First-principles data

## VNi2Ag in P4/mmm
HISS results
remark: without LO-TO splitting
ω_max(Γ): 314 cm-1